According to HISS, a (100) thin film of intermetallic CoPt2Ni (t_film ≈ 9 Å, surface ∥ parent {110}_tet, Ru replacing the outermost Pt) has a magnetization M of 1.43 μB/atom. At the WC level, the (100) surface of Pd2NiF8 [C2/m] (13.4 Å film) (remark: not the ground state; doubtful) shows a magnetization M of 0.16 μB/atom. At the PBEsol+SOC level, the (001) facet of intermetallic CoNi4 [I4/m] (3.5 Å thick layer) shows a magnetization M of 0.91 μB/atom. According to r2SCAN, the (001) facet of yttrium molybdenum oxide YMoO3 [Pnma] (10.4 Å thick layer) (remark: not the ground state) has a magnetization M of 0.60 μB/atom. According to N12, a (0001) thin film of intermetallic Fe2Co3 (slab thickness ca. 8 Å, Miller indices {111} in the underlying cubic lattice, Ni substitution at the outermost Co positions) has a magnetization M of 1.83 μB/atom. At the BEEF-vdW level, the (101) facet of neodymium cobalt phosphide NdCo2P2 [I4/mmm] (7.1 Å thick layer) shows a magnetization M of 0.70 μB/atom. At the r2SCAN level, a (010) thin film of manganese boride MnB4 (thickness t ≈ 11 Å) (remark: doubtful) shows a magnetization M of 0.21 μB/atom. According to LDA, the (0001) facet of iron zirconium germanide Fe6ZrGe4 [R-3m] (13.1 Å thick layer) (remark: not the ground state) has a magnetization M of 1.38 μB/atom.